At the DFT (r2SCAN) level, orthorhombic SmNiSi2 (space group Cmcm) shows a (1/ρ)(dρ/dT) at 300 K of 0.39 % per K, a resistivity ρ at T = 77 K of 2.4 μΩ cm, a 300 K resistivity of a 8 nm line along the most conductive of the three axes of 29 μΩ cm, a current-weighted electron mean free path at 300 K of 7.9 nm, a Drude relaxation time at 300 K of 11 fs and an electron thermal conductivity ke at 300 K (WF law) of 38 W/(m·K). According to DFT (r2SCAN), monoclinic Pt3Si has a (1/ρ)(dρ/dT) at 300 K of 0.35 % per K, a resistivity ρ at T = 77 K of 5.5 μΩ cm, a 300 K resistivity of a 8 nm line along the most conductive of the three axes of 68 μΩ cm, a current-weighted electron mean free path at 300 K of 16 nm, a Drude relaxation time at 300 K of 33 fs and an electron thermal conductivity ke at 300 K (WF law) of 26 W/(m·K). According to DFT (r2SCAN), Zr3Cu2Zn (space group Fd-3m) has a (1/ρ)(dρ/dT) at 300 K of 0.35 % per K, a resistivity ρ at T = 77 K of 49 μΩ cm, a 300 K resistivity of a 8 nm line along the most conductive of the three axes of 260 μΩ cm, a current-weighted electron mean free path at 300 K of 0.88 nm, a Drude relaxation time at 300 K of 3.6 fs and an electron thermal conductivity ke at 300 K (WF law) of 3.0 W/(m·K). At the DFT (r2SCAN) level, CrB-type ThCo shows a (1/ρ)(dρ/dT) at 300 K of 0.34 % per K, a resistivity ρ at T = 77 K of 3.7 μΩ cm, a 300 K resistivity of a 8 nm line along the most conductive of the three axes of 23 μΩ cm, a current-weighted electron mean free path at 300 K of 6.2 nm, a Drude relaxation time at 300 K of 9.2 fs and an electron thermal conductivity ke at 300 K (WF law) of 41 W/(m·K). According to PBEsol + SOC, tetragonal ThIrSi3 (space group I4mm) has a (1/ρ)(dρ/dT) at 300 K of 0.38 % per K, a resistivity ρ at T = 77 K of 5.2 μΩ cm, a 300 K resistivity of a 8 nm line along the most conductive of the three axes of 45 μΩ cm, a current-weighted electron mean free path at 300 K of 6.0 nm, a Drude relaxation time at 300 K of 9.9 fs and an electron thermal conductivity ke at 300 K (WF law) of 20 W/(m·K). According to PBEsol + SOC, purple plague (AuAl2) has a (1/ρ)(dρ/dT) at 300 K of 0.39 % per K, a resistivity ρ at T = 77 K of 0.87 μΩ cm, a 300 K resistivity of a 8 nm line along the most conductive of the three axes of 17 μΩ cm, a current-weighted electron mean free path at 300 K of 17 nm, a Drude relaxation time at 300 K of 15 fs and an electron thermal conductivity ke at 300 K (WF law) of 110 W/(m·K). According to PBEsol + SOC, tetragonal Sc2HfAl9 (space group P4/mmm) has a (1/ρ)(dρ/dT) at 300 K of 0.40 % per K, a resistivity ρ at T = 77 K of 0.90 μΩ cm, a 300 K resistivity of a 8 nm line along the most conductive of the three axes of 30 μΩ cm, a current-weighted electron mean free path at 300 K of 17 nm, a Drude relaxation time at 300 K of 18 fs and an electron thermal conductivity ke at 300 K (WF law) of 76 W/(m·K). At the DFT (r2SCAN) level, tetragonal CaTaIr2Al (space group I-4m2) shows a (1/ρ)(dρ/dT) at 300 K of 0.35 % per K, a resistivity ρ at T = 77 K of 8.1 μΩ cm, a 300 K resistivity of a 8 nm line along the most conductive of the three axes of 50 μΩ cm, a current-weighted electron mean free path at 300 K of 3.7 nm, a Drude relaxation time at 300 K of 8.3 fs and an electron thermal conductivity ke at 300 K (WF law) of 17 W/(m·K).